Relaxed structures from a DFT study of Ga on Al's site at the Sb core of the 30° Shockley partial in AlSb (F-43m)

They can include metastable forms and reference structures, such as a clean host or a free molecule. Learned potentials proposed many of the starting structures, and made any amorphous part.

The defect in the dipole's cell (Al287GaSb288, charge +2), relaxed in r2SCAN:
576
Lattice="23.3494 -21.4254 1.0394 22.1577 21.4254 -0.9375 0 0 17.4789" pbc="T T T"
Sb 13.609 10.249 -0.4
Al 16.15 11.128 -0.264
Al 31.294 11.139 -0.33
Sb 18.727 6.686 -0.212
Sb 26.309 6.67 -0.179
Al 21.256 7.565 -0.178
Al 28.825 7.554 -0.236
Sb 21.227 10.241 -0.195
Sb 28.789 10.226 -0.244
Al 23.752 11.124 -0.191
Sb 16.18 13.812 -0.236
Sb 23.753 13.801 -0.153
Al 18.717 14.696 -0.164
Al 26.272 14.689 -0.187
Sb 23.871 3.108 -0.089
Al 18.799 4.013 -0.138
Al 26.387 3.997 -0.115
Sb 18.791 17.377 -0.067
Sb 26.299 17.366 -0.102
Al 24.002 0.435 0.042
Al 21.328 18.283 -0.045
Sb 14.11 -0.486 0.14
Al 16.567 0.461 0.052
Al 14.139 -3.168 0.3
Al 29.272 -3.12 0.257
Sb 31.911 -7.562 0.423
Sb 34.462 -3.914 0.418
Al 11.684 -6.868 0.499
Al 34.442 -6.619 0.525
Sb 11.71 -4.238 0.504
Sb 9.135 -7.631 0.638
Al 6.645 -3.149 0.765
Al 37.02 -3.073 0.909
Sb 6.704 -0.457 0.929
Al 4.255 0.489 1.044
Sb 44.9 -0.46 1.166
Al 42.4 0.449 1.238
Sb 4.609 3.145 1.317
Sb 37.195 -0.414 1.381
Al 7.178 4.015 1.39
Sb 7.238 6.694 1.495
Al 37.579 4.079 1.617
Sb 37.623 6.739 1.664
Al 9.79 7.548 1.702
Sb 12.445 3.062 1.836
Sb 35.075 3.249 1.816
Al 32.587 7.618 1.809
Sb 32.568 10.278 1.832
Al 12.342 11.169 1.762
Sb 14.907 6.681 1.868
Sb 30.095 6.677 1.941
Sb 17.426 10.247 1.933
Al 27.53 11.115 1.948
Sb 10.447 -0.663 1.989
Al 14.968 4.003 1.955
Al 30.162 4.002 2.01
Sb 22.524 6.675 2.016
Al 17.443 7.568 1.959
Al 25.046 7.557 2.006
Sb 25.011 10.232 1.991
Al 19.959 11.129 1.987
Sb 19.975 13.809 2.025
Sb 27.52 13.788 1.981
Al 22.503 14.698 2.041
Sb 32.742 -0.459 2.121
Sb 20.075 3.117 2.07
Sb 27.655 3.106 2.074
Al 22.598 4 2.084
Sb 22.56 17.377 2.136
Al 25.083 18.283 2.108
Sb 25.303 -0.457 2.222
Al 20.237 0.448 2.245
Al 27.815 0.434 2.185
Sb 17.729 -0.448 2.293
Ga 12.825 0.445 2.255
Sb 20.401 -18.296 2.396
Al 22.92 -17.386 2.353
Sb 22.994 -14.711 2.444
Sb 22.93 -4.012 2.377
Al 17.877 -3.122 2.404
Al 25.453 -3.129 2.383
Al 17.975 -13.803 2.509
Al 25.523 -13.82 2.452
Sb 17.98 -11.133 2.537
Sb 25.548 -11.143 2.485
Al 28.081 -10.259 2.532
Al 20.497 -10.246 2.486
Sb 20.473 -7.572 2.467
Sb 28.073 -7.581 2.502
Al 22.994 -6.687 2.451
Sb 15.376 -4.031 2.498
Sb 30.565 -4.014 2.483
Al 33.09 -3.082 2.536
Al 15.421 -6.707 2.55
Al 30.606 -6.691 2.584
Al 10.401 -3.278 2.615
Al 35.053 0.712 2.633
Sb 33.165 -11.181 2.691
Al 12.936 -10.289 2.677
Sb 12.921 -7.627 2.71
Sb 35.713 -7.558 2.741
Al 7.874 -6.754 2.837
Sb 7.886 -4.089 2.9
Al 38.261 -6.705 2.977
Al 8.171 0.462 2.999
Sb 38.323 -4.023 3.072
Al 40.882 -3.146 3.162
Sb 3.081 -0.459 3.235
Al 0.589 0.462 3.301
Sb 41.151 -0.475 3.403
Al 38.651 0.398 3.521
Sb 8.5 3.087 3.56
Sb 38.803 3.098 3.756
Al 11.078 3.91 3.945
Sb 11.074 6.614 3.916
Al 36.368 7.61 3.867
Al 33.872 4.176 4.01
Sb 33.831 6.814 4.002
Al 13.607 7.553 4.029
Sb 13.609 10.248 3.971
Al 31.309 11.139 4.036
Al 28.833 7.567 4.129
Sb 28.796 10.239 4.124
Al 16.147 11.135 4.107
Sb 16.17 13.821 4.137
Sb 16.255 3.116 4.18
Sb 31.429 3.102 4.182
Al 18.79 4.003 4.237
Sb 18.721 6.679 4.159
Sb 26.318 6.673 4.188
Al 21.252 7.562 4.193
Sb 21.228 10.24 4.174
Al 23.754 11.126 4.179
Sb 23.765 13.806 4.214
Al 18.709 14.698 4.211
Al 26.287 14.698 4.182
Al 31.524 0.405 4.333
Sb 23.875 3.11 4.277
Al 26.388 3.998 4.252
Sb 18.771 17.378 4.315
Sb 26.341 17.379 4.264
Al 21.306 18.281 4.33
Sb 21.535 -0.451 4.418
Sb 29.021 -0.463 4.415
Al 24.04 0.439 4.398
Al 16.406 0.453 4.443
Sb 24.165 -18.287 4.536
Al 26.703 -17.381 4.548
Al 19.144 -17.396 4.593
Sb 26.782 -14.706 4.641
Al 21.734 -13.819 4.636
Sb 24.26 -7.577 4.645
Sb 19.151 -4.016 4.585
Sb 26.731 -4.021 4.591
Al 21.662 -3.124 4.553
Al 29.259 -3.126 4.634
Sb 13.877 -0.463 4.554
Sb 19.217 -14.718 4.679
Al 29.322 -13.821 4.709
Sb 21.753 -11.141 4.669
Sb 29.36 -11.139 4.73
Al 16.722 -10.254 4.732
Al 24.278 -10.253 4.666
Sb 16.699 -7.584 4.72
Al 19.211 -6.69 4.654
Al 26.79 -6.697 4.673
Al 14.095 -3.136 4.668
Sb 14.216 -11.161 4.831
Sb 31.916 -7.559 4.792
Sb 34.482 -3.911 4.782
Al 31.901 -10.253 4.851
Al 11.625 -6.695 4.875
Al 34.45 -6.617 4.891
Sb 11.588 -3.998 4.888
Sb 9.129 -7.618 5.008
Al 6.71 -3.153 5.13
Sb 6.976 -0.471 5.237
Al 35.111 0.711 5.248
Al 37.062 -3.105 5.259
Al 4.448 0.459 5.373
Sb 44.82 -0.46 5.561
Al 42.321 0.452 5.645
Sb 37.43 -0.48 5.729
Sb 4.638 3.131 5.676
Al 7.196 4.007 5.741
Sb 7.248 6.688 5.852
Al 37.604 4.081 5.955
Sb 37.632 6.741 6.033
Sb 35.116 3.228 6.142
Al 9.796 7.548 6.064
Al 12.342 11.172 6.131
Sb 12.398 3.05 6.219
Sb 14.896 6.666 6.242
Al 32.581 7.627 6.212
Sb 32.566 10.285 6.215
Al 14.944 3.982 6.332
Al 30.152 4.007 6.347
Sb 30.089 6.682 6.31
Al 17.435 7.558 6.329
Sb 17.423 10.24 6.3
Al 27.529 11.11 6.319
Sb 20.081 3.117 6.437
Sb 27.646 3.107 6.444
Sb 22.527 6.674 6.383
Al 25.048 7.556 6.372
Sb 25.01 10.23 6.36
Al 19.957 11.124 6.355
Sb 19.978 13.804 6.39
Sb 27.514 13.781 6.357
Al 22.506 14.697 6.405
Sb 32.959 -0.399 6.479
Al 22.603 4 6.452
Sb 22.568 17.377 6.493
Al 25.091 18.288 6.463
Sb 17.758 -0.454 6.593
Sb 25.271 -0.461 6.613
Al 20.259 0.447 6.578
Al 27.773 0.433 6.586
Al 22.908 -17.384 6.727
Sb 20.384 -18.295 6.771
Sb 22.989 -14.709 6.816
Al 25.517 -13.811 6.824
Sb 20.47 -7.572 6.844
Al 22.991 -6.688 6.825
Sb 15.378 -4.035 6.835
Sb 22.926 -4.014 6.753
Sb 30.59 -3.991 6.847
Al 17.879 -3.126 6.758
Al 25.447 -3.131 6.757
Al 12.66 0.432 6.799
Al 17.98 -13.801 6.876
Sb 17.981 -11.131 6.912
Sb 25.549 -11.135 6.854
Al 28.084 -10.25 6.904
Al 20.498 -10.245 6.859
Sb 28.083 -7.57 6.872
Al 15.426 -6.71 6.904
Al 33.122 -3.049 6.893
Al 12.936 -10.292 7.013
Sb 12.924 -7.631 7.004
Al 30.619 -6.675 6.951
Sb 33.167 -11.181 7.058
Sb 35.709 -7.556 7.114
Al 7.867 -6.766 7.216
Al 10.373 -3.278 7.19
Sb 7.862 -4.106 7.307
Al 38.254 -6.701 7.359
Sb 38.304 -4.017 7.47
Al 40.861 -3.136 7.546
Sb 3.126 -0.452 7.527
Al 0.627 0.463 7.616
Al 8.001 0.489 7.554
Sb 10.367 -0.661 7.807
Sb 41.056 -0.457 7.826
Al 38.547 0.47 7.978
Sb 8.461 3.116 7.951
Sb 38.784 3.145 8.141
Al 36.364 7.616 8.233
Al 11.055 3.928 8.326
Sb 11.063 6.627 8.29
Sb 13.609 10.25 8.34
Al 33.87 4.055 8.355
Sb 33.855 6.725 8.36
Al 13.602 7.556 8.4
Al 31.294 11.138 8.409
Sb 16.275 3.115 8.545
Sb 31.393 3.131 8.541
Sb 18.727 6.686 8.527
Al 28.825 7.554 8.503
Sb 21.227 10.241 8.544
Sb 28.789 10.226 8.495
Al 16.15 11.129 8.475
Al 23.752 11.123 8.549
Sb 16.18 13.813 8.503
Al 31.607 0.468 8.621
Al 18.799 4.013 8.602
Al 26.387 3.997 8.625
Sb 26.309 6.67 8.561
Al 21.256 7.565 8.562
Sb 23.753 13.801 8.586
Al 18.718 14.697 8.576
Al 26.272 14.689 8.553
Sb 26.298 17.366 8.637
Sb 29.098 -0.453 8.749
Sb 23.871 3.108 8.65
Sb 18.79 17.377 8.672
Al 21.328 18.283 8.694
Sb 21.488 -0.45 8.8
Al 24.002 0.435 8.782
Al 16.571 0.458 8.786
Sb 24.174 -18.287 8.895
Al 26.712 -17.384 8.903
Al 21.647 -3.122 8.924
Sb 14.115 -0.488 8.869
Al 19.142 -17.391 8.972
Sb 26.786 -14.708 9.002
Al 21.734 -13.817 9.009
Sb 21.757 -11.14 9.04
Al 24.282 -10.25 9.037
Sb 24.267 -7.574 9.014
Al 19.197 -6.687 9.026
Al 26.797 -6.69 9.042
Sb 19.133 -4.011 8.957
Sb 26.742 -4.014 8.958
Al 14.141 -3.169 9.036
Al 29.273 -3.12 8.997
Sb 19.215 -14.713 9.052
Al 29.329 -13.832 9.072
Sb 29.361 -11.148 9.097
Al 16.709 -10.253 9.103
Sb 16.681 -7.58 9.092
Sb 14.193 -11.14 9.2
Al 31.9 -10.258 9.219
Sb 31.911 -7.563 9.163
Al 11.685 -6.869 9.238
Sb 11.711 -4.238 9.243
Sb 34.462 -3.914 9.158
Al 34.442 -6.619 9.265
Sb 9.135 -7.632 9.377
Al 6.644 -3.149 9.505
Al 37.02 -3.073 9.648
Sb 6.697 -0.456 9.668
Al 4.249 0.49 9.783
Sb 44.9 -0.46 9.905
Al 42.399 0.449 9.977
Sb 37.196 -0.413 10.121
Sb 4.608 3.145 10.056
Al 7.178 4.015 10.131
Sb 7.237 6.694 10.235
Al 37.579 4.079 10.357
Sb 37.623 6.739 10.403
Al 9.789 7.549 10.442
Al 32.587 7.618 10.548
Al 12.342 11.17 10.501
Sb 12.439 3.074 10.565
Sb 35.075 3.249 10.556
Sb 14.909 6.684 10.607
Sb 32.568 10.277 10.571
Sb 10.435 -0.67 10.733
Al 14.966 4.006 10.693
Al 30.162 4.002 10.749
Sb 30.095 6.677 10.681
Al 17.444 7.569 10.699
Al 25.046 7.557 10.745
Sb 17.427 10.248 10.673
Sb 25.011 10.232 10.731
Al 19.959 11.13 10.727
Al 27.53 11.114 10.688
Sb 27.52 13.786 10.72
Sb 20.075 3.117 10.809
Sb 27.655 3.106 10.813
Al 22.598 4 10.823
Sb 22.524 6.674 10.755
Sb 19.976 13.81 10.765
Al 22.503 14.698 10.78
Al 25.083 18.283 10.848
Sb 32.742 -0.459 10.861
Al 27.815 0.433 10.924
Sb 22.56 17.377 10.875
Sb 25.302 -0.457 10.962
Sb 17.729 -0.448 11.031
Al 12.82 0.448 10.99
Al 20.237 0.448 10.985
Sb 20.4 -18.296 11.135
Al 22.92 -17.386 11.093
Sb 22.93 -4.011 11.116
Al 17.878 -3.122 11.143
Al 25.453 -3.129 11.123
Sb 22.994 -14.711 11.184
Al 17.974 -13.803 11.249
Al 25.523 -13.82 11.192
Sb 25.548 -11.143 11.224
Al 20.497 -10.246 11.226
Sb 20.472 -7.572 11.207
Sb 28.073 -7.581 11.242
Al 22.993 -6.686 11.191
Sb 15.377 -4.031 11.236
Sb 30.565 -4.014 11.222
Sb 17.979 -11.132 11.277
Al 28.082 -10.259 11.271
Al 15.421 -6.706 11.289
Al 30.607 -6.692 11.324
Al 33.09 -3.082 11.275
Sb 33.165 -11.18 11.43
Al 12.936 -10.29 11.416
Sb 12.922 -7.628 11.448
Al 10.4 -3.284 11.354
Al 35.053 0.711 11.372
Sb 35.713 -7.558 11.481
Al 7.873 -6.757 11.576
Sb 7.885 -4.092 11.639
Al 38.261 -6.705 11.717
Al 8.162 0.46 11.737
Sb 38.323 -4.022 11.811
Al 40.883 -3.146 11.902
Sb 3.08 -0.459 11.975
Al 0.588 0.462 12.04
Sb 41.152 -0.475 12.143
Al 38.651 0.398 12.26
Sb 8.5 3.085 12.299
Sb 38.804 3.098 12.496
Al 36.368 7.61 12.606
Al 11.078 3.912 12.682
Al 33.872 4.176 12.749
Sb 11.073 6.615 12.656
Sb 33.831 6.814 12.741
Sb 13.609 10.248 12.711
Al 13.607 7.553 12.769
Al 16.147 11.135 12.846
Al 31.309 11.138 12.776
Sb 16.254 3.115 12.918
Sb 31.429 3.102 12.922
Sb 18.721 6.678 12.898
Sb 26.318 6.673 12.928
Al 21.251 7.561 12.933
Al 28.833 7.567 12.869
Sb 21.228 10.239 12.913
Sb 28.796 10.239 12.863
Al 23.753 11.126 12.919
Sb 16.17 13.821 12.877
Al 26.287 14.697 12.921
Sb 23.875 3.11 13.017
Al 18.789 4.002 12.976
Al 26.388 3.998 12.991
Sb 23.765 13.806 12.954
Al 18.709 14.698 12.951
Sb 26.342 17.378 13.003
Al 24.04 0.439 13.138
Al 31.524 0.406 13.072
Sb 18.771 17.378 13.055
Al 21.306 18.281 13.07
Sb 21.534 -0.451 13.159
Sb 29.022 -0.463 13.154
Al 16.406 0.451 13.185
Sb 24.165 -18.287 13.275
Al 19.144 -17.396 13.333
Al 26.702 -17.381 13.288
Sb 19.15 -4.016 13.325
Sb 26.731 -4.021 13.33
Al 21.662 -3.123 13.293
Sb 13.878 -0.47 13.301
Sb 19.217 -14.718 13.419
Sb 26.782 -14.706 13.381
Al 21.734 -13.819 13.375
Al 29.322 -13.821 13.449
Sb 21.753 -11.141 13.409
Al 24.278 -10.253 13.405
Sb 24.26 -7.576 13.384
Al 19.21 -6.689 13.394
Al 26.79 -6.696 13.413
Al 14.098 -3.14 13.41
Al 29.259 -3.126 13.373
Sb 29.36 -11.139 13.47
Al 16.721 -10.253 13.472
Sb 16.698 -7.583 13.46
Sb 31.916 -7.559 13.532
Sb 34.482 -3.911 13.522
Sb 14.216 -11.161 13.57
Al 31.901 -10.254 13.591
Al 11.626 -6.697 13.614
Al 34.45 -6.617 13.631
Sb 11.591 -4 13.627
Sb 9.13 -7.619 13.747
Al 6.71 -3.155 13.869
Al 37.062 -3.105 13.999
Sb 6.975 -0.473 13.977
Al 35.111 0.711 13.988
Al 4.448 0.458 14.112
Sb 44.822 -0.461 14.302
Al 42.322 0.452 14.385
Sb 4.639 3.13 14.416
Sb 37.43 -0.48 14.469
Al 7.197 4.006 14.48
Sb 7.248 6.687 14.592
Al 37.604 4.081 14.694
Sb 37.632 6.741 14.773
Al 9.797 7.545 14.807
Sb 35.116 3.228 14.881
Al 12.342 11.171 14.871
Sb 12.398 3.048 14.957
Sb 14.896 6.665 14.982
Sb 30.089 6.682 15.049
Al 32.581 7.627 14.952
Sb 17.423 10.24 15.039
Sb 32.566 10.285 14.955
Al 14.943 3.982 15.071
Al 30.151 4.007 15.086
Sb 22.526 6.674 15.123
Al 17.435 7.558 15.068
Al 25.048 7.556 15.112
Sb 25.01 10.23 15.099
Al 19.957 11.124 15.095
Al 27.529 11.11 15.059
Sb 19.979 13.804 15.13
Sb 27.515 13.781 15.096
Al 22.506 14.697 15.145
Sb 32.959 -0.399 15.218
Sb 20.081 3.117 15.176
Sb 27.646 3.107 15.183
Al 22.603 4 15.191
Sb 22.569 17.377 15.233
Al 25.092 18.288 15.202
Sb 17.755 -0.453 15.336
Al 20.257 0.448 15.319
Al 27.773 0.433 15.325
Sb 25.271 -0.461 15.353
Sb 20.384 -18.295 15.51
Al 22.908 -17.384 15.467
Sb 22.925 -4.014 15.493
Al 17.879 -3.125 15.498
Al 25.447 -3.131 15.497
Al 12.663 0.43 15.543
Sb 22.989 -14.709 15.555
Al 17.98 -13.8 15.616
Al 25.517 -13.811 15.564
Sb 25.549 -11.135 15.594
Al 28.084 -10.25 15.644
Al 20.498 -10.245 15.599
Sb 20.47 -7.572 15.584
Sb 28.083 -7.57 15.611
Al 15.426 -6.709 15.645
Al 22.991 -6.688 15.564
Sb 15.378 -4.034 15.579
Sb 30.59 -3.991 15.586
Al 33.122 -3.048 15.632
Sb 17.981 -11.131 15.651
Sb 12.924 -7.631 15.744
Al 30.619 -6.675 15.691
Sb 33.167 -11.183 15.799
Al 12.936 -10.293 15.752
Sb 35.709 -7.556 15.853
Al 10.375 -3.279 15.929
Al 7.868 -6.767 15.955
Sb 7.864 -4.106 16.045
Al 38.254 -6.702 16.099
Sb 38.304 -4.017 16.21
Al 40.861 -3.136 16.285
Sb 3.129 -0.452 16.268
Al 8.002 0.489 16.291
Al 0.63 0.462 16.357
Sb 10.368 -0.662 16.546
Sb 41.057 -0.458 16.566
Al 38.547 0.47 16.718
Sb 8.462 3.115 16.69
Sb 38.784 3.145 16.88
Sb 11.065 6.619 17.033
Al 36.364 7.616 16.973
Al 11.058 3.917 17.07
Al 33.87 4.055 17.094
Sb 33.855 6.726 17.1
Al 13.602 7.554 17.14
Sb 16.275 3.117 17.285
Sb 31.393 3.131 17.28
Al 31.607 0.468 17.361
Sb 21.489 -0.45 17.539
Sb 29.098 -0.452 17.488
Sb 24.175 -18.287 17.635
Al 26.713 -17.384 17.643
Al 19.142 -17.391 17.711
Sb 26.786 -14.709 17.741
Al 21.734 -13.817 17.748
Sb 19.133 -4.011 17.697
Sb 26.742 -4.014 17.697
Al 21.647 -3.123 17.664
Sb 19.215 -14.714 17.792
Al 29.329 -13.832 17.811
Sb 21.757 -11.14 17.779
Sb 29.361 -11.148 17.837
Al 16.709 -10.253 17.842
Al 24.282 -10.251 17.777
Sb 16.681 -7.58 17.833
Sb 24.267 -7.574 17.754
Al 19.197 -6.687 17.765
Al 26.797 -6.69 17.781
Sb 14.193 -11.14 17.94
Al 31.9 -10.258 17.958
